Simulation summary

* Ge3 Mg4 Sr1 (space group P4/mmm, #123): DFT-HSE06 atomic volume 23 Å^3/atom
* Au5 Pd4 (space group C2/m, #12): EAM (force field) (remark: without LO-TO splitting) maximum zone-center phonon frequency (no LO-TO splitting) 162 cm⁻¹
* Ge2 Pt1 Ru1 Si2 (space group R-3m, #166): r²SCAN+rVV10 DOS within ~0.2 eV of E_F 0.405 states/eV per atom
* As1 Cu1 Li1 Rb1 (space group P2_1/m, #11): DFT-PBEsol directionally averaged hole effective mass (harmonic mean) 0.268 m_e
* C10H10O4Te2 (space group P-1): HSE06+D3 largest Te–ligand distance in the first coordination shell 2.141 Å
* C4 Si3 Ta1 (space group Amm2, #38), at a pressure of 3 GPa: GFN1-xTB (tight binding) atomic volume 12 Å^3/atom
* Ti4FeRh (space group P4/mmm): SevenNet-0 (machine-learned potential) lowest optical phonon frequency at Γ (imaginary shown as negative) 50.32 cm⁻¹
* Al1 Ni1 Ru2 (space group Fm-3m, #225): DFT-HSE06 calculated band gap E_g 0.0 eV
* In1 Ni1 Pd3 Sc1 (space group R3m, #160): DFT-PBEsol D_calc 9.378 g/cm3, nearest-neighbor distance averaged over all atoms 2.638 Å, a-axis lattice constant 5.243 Å, lattice parameter c 12.00 Å, ⟨d⟩ from the Sc site to its 16 NNs 3.041 Å
* Heusler TiRu2Ga: DFT-r2SCAN DOS within ~0.2 eV of E_F 0.823 states/eV per atom, avg. Fermi velocity v_F 3.459 10⁵ m/s, Hill shear modulus 99.94 GPa, aggregate Young's modulus Y (VRH) 262.2 GPa, C11 345.4 GPa, C12 175.6 GPa
* Al1 Ga2 In3 N3 Sb3 (space group P31m, #157): PET-MAD-S 1.6 (machine-learned potential) atomic volume 22 Å^3/atom
* Mo1 Nb1 Ta1 W1 (space group P4_222, #93): r²SCAN+SOC formation enthalpy -0.1 eV/atom
* Se2 Te4 V3 (space group P-6m2, #187): r²SCAN+rVV10 atomic volume 25 Å^3/atom
* Co1 Mo1 Si1 (space group F-43m, #216): DFT-r2SCAN magnetic moment 0.3 Bohr magnetons per atom
* S1 Se3 Te2 Ti1 Zr2 (space group Cm, #8): r²SCAN+D3(BJ) formation enthalpy -1.3 eV/atom
* In1 Mg2 N1 (space group R-3m, #166): DFT (LDA) formation enthalpy -0.7 eV/atom
* O6 Ru1 Sr3 (space group C2/m, #12), -1.5% [100] uniaxial strain: PET-OMat-S (machine-learned potential) atomic volume 15 Å^3/atom
* rock-salt GaP (space group Fm-3m, #225): SCAN DOS within ~0.2 eV of E_F 0.509 states/eV per atom, avg. Fermi velocity v_F 8.173 10⁵ m/s
* La2TaNbO8 (space group C2): DFT-r2SCAN calculated minimum vertical band gap 4.456 eV
* Mg4 Mn3 S6 Se1 (space group R3m, #160): DFT-r2SCAN directionally averaged hole effective mass (harmonic mean) 0.660 m_e, maximum site-projected spin moment 4.459 μB
* Al2 In1 Ni4 Y1 (space group R-3m, #166): MACE-MPA-0 (machine-learned potential) atomic volume 16 Å^3/atom
* Al1 Ga1 Nb2 Zr2 (space group I4mm, #107): MACE-MPA-0 (machine-learned potential) atomic volume 19 Å^3/atom
* Fe2 Ni7 (space group P-31m, #162): PBEsol+DMFT calculated band gap E_g 0.0 eV
* Au1 Ni3 S1 (space group Pm-3m, #221): DFT-r2SCAN Hill shear modulus 33.74 GPa, aggregate Young's modulus Y (VRH) 94.14 GPa, C11 332.4 GPa, C12 58.54 GPa, C44 5.71 GPa, Poisson's ratio (Voigt–Reuss–Hill average) 0.395